near-interface O vacancy with 2 N substituted for 2 O beside it, for amorphous Al2O3 on amorphous InGaZnO4, 0.6 Å into the amorphous Al2O3 from interface 1; HISS (remark: one site in one model; a metastable level in HSE06; a nearby site is lower; a lower state of another sort isn't counted; the defect moves or rebonds away from this site; includes a wider rearrangement of the stack; the same calculation in HSE06 missed its lab check); (+4/+3) charge transition level above the VBM of amorphous InGaZnO4: 2.53 eV
Si4O5N2/Si(001) interface, Si dangling bond (backed by three Si, a model of the Pb1 centre) near the interface, 1.0 Å into the Si from interface 2, total charge 0, reaction: Si• + H2 → Si-H + H; HISS (remark: one path at one site in one model; the released atom ends up bonded, not free; the same calculation in HSE06 missed its lab check); forward reaction barrier: 1.09 eV; E_TS − E_FS: 0.60 eV; energy of reaction (final minus initial state): 0.49 eV